WTa3Te2S6 (space group Imm2) | r²SCAN | width of the hyperbolic range of photon energy 0.47 eV | lightness L* 63 | redness a* -1 | yellowness b* -3 | least plasma energy over polarisations 0.51 eV | ratio of the second-greatest to the greatest of the three principal plasma energies 0.75
intermetallic Sc3Cu (space group Pnma) | r²SCAN | width of the hyperbolic range of photon energy 0.00 eV | chroma C* 4 | lightness L* 78 | redness a* 0.00 | yellowness b* 4 | least plasma energy over polarisations 1.13 eV
barium titanium oxide Ba2Ti2O5 (space group P4/mmm) | r²SCAN | width of the hyperbolic range of photon energy 0.00 eV | chroma C* 6 | lightness L* 45 | redness a* -2 | yellowness b* -6 | least plasma energy over polarisations 0.84 eV
YSn2 (space group Cmmm) | r²SCAN | width of the hyperbolic range of photon energy 0.00 eV | chroma C* 2 | lightness L* 79 | redness a* 2 | yellowness b* -1 | least plasma energy over polarisations 3.32 eV
calcium scandium manganese silicide Ca2ScMn6Si6 (space group I4/mmm) | r²SCAN | width of the hyperbolic range of photon energy 0.00 eV | chroma C* 6 | lightness L* 77.2 | redness a* 0.00 | yellowness b* 6 | least plasma energy over polarisations 1.31 eV
tetragonal Nb5Ge3 | r²SCAN | width of the hyperbolic range of photon energy 0.00 eV | chroma C* 3 | lightness L* 78 | redness a* 1 | yellowness b* 3 | least plasma energy over polarisations 2.83 eV
intermetallic Sr2Cu15Zn2 (space group R-3m) | r²SCAN | width of the hyperbolic range of photon energy 0.00 eV | chroma C* 6 | lightness L* 84.3 | redness a* 5 | yellowness b* 5 | least plasma energy over polarisations 4.47 eV
intermetallic MgNi4Al3 (space group R-3m) | r²SCAN | width of the hyperbolic range of photon energy 0.00 eV | chroma C* 11 | lightness L* 69 | redness a* 7 | yellowness b* -9 | least plasma energy over polarisations 6.14 eV